First-principles data

Q: What does r2SCAN with HSE06 band edges give for a Ni_At center in GeAt4O12 (space group P-1, No. 2) (site 2i at 0.01 0.72 0.33, in equilibrium with the phases into which the crystal would decompose)?
A: The midgap formation energy is 2.72 eV.

Task: estimate the r2SCAN result for RhAlO2 (space group R-3m, No. 166).
Answer: Curie transition temperature 63 K

Q: What does r2SCAN give for Pd5Ni3 (space group Cmmm, No. 65)?
A: The spin polarization at EF is -65 %.

Task: estimate the r2SCAN result for Ba3Au2 (space group R-3).
Answer: Au-site Vzz -8.25 ×10²¹ V/m², asymmetry parameter η of the Au EFG tensor 0.38, abs(CQ) for Au 109 MHz and highest nuclear quadrupole resonance frequency of gold 55.9 MHz

Q: What does r2SCAN+SOC give for BaAgBiSe3 (space group P21/m) (remark: The undoped crystal's own electrons and holes change the coefficient by 10 μV/K or more up to 10¹⁸ per cm³ at 600 K and up to 10¹⁹ at 900 K, and the second set's often at heavier doping and lower temperature too. Those values, of which some even have their sign reversed, hang on the gap, and on giving electrons and holes the same relaxation time. r2SCAN usually makes a gap too narrow. HSE06 gives these bands a gap of 1.00 eV)?
A: The intrinsic electrical conductivity divided by the relaxation time at 300 K is 1.9e-05 ×10¹⁸ per Ω m s.

Q: What does r2SCAN give for HgLaGe (space group C2/m, No. 12)?
A: The abs(CQ) for Hg is 94.6 MHz and the highest nuclear quadrupole resonance frequency of mercury is 51.0 MHz.

Task: estimate the r2SCAN result for Ni2CuAgN (space group P4/mmm).
Answer: bulk modulus 192 GPa

Q: What does HSE06+SOC give for AlN/In0.3125Al0.6875N on GaN(0001) (remark: this method failed a lab check: barrier for holes)?
A: The valence band offset of AlN with respect to In0.3125Al0.6875N is -0.271 eV.

Q: What does r2SCAN give for In3IrMg2 (space group P63/mmc, No. 194)?
A: The abs(CQ) for Ir is 155 MHz and the highest nuclear quadrupole resonance frequency of iridium is 77.5 MHz.

Task: estimate the r2SCAN+rVV10 result for Fm-3m NbN(100) on Ia-3 In2O3(100).
Answer: minimum distance across the interface d_min 1.73 Å and interface dipole Δ -2.38 eV

Q: What does r2SCAN+SOC give for Al2Fe2CaC (space group P4/mmm, No. 123)?
A: The magnetic anisotropy constant K is 0.050 MJ/m³ and the magnetic anisotropy energy (MAE) is 0.014 meV per magnetic atom.

Q: What does r2SCAN with HSE06 band edges give for a Ca_i center in Ca4CN4 (space group Pnma, No. 62) (in the growth that favours it most) (remark: further charges may be stable)?
A: The defect formation energy of the +2 charge state for EF at the valence band edge is 0.09 eV.